Task: estimate the detailed balance with unit sticking on RPBE//rev-vdW-DF2 result for Al(CH3)I2 adsorbed on Mo(110) (remark: the same calculation in rev-vdW-DF2 missed its lab check on binding energies; a bond is so stretched that an adsorbate may be little more than its pieces; a pose with a barely broken bond is lower; some starts fell apart, so it may be short-lived).
Answer: log10 k_des(200 °C) in s⁻¹ -10.5, log10 k_des(300 °C) in s⁻¹ -5.6 and log10 k_des(400 °C) in s⁻¹ -2.3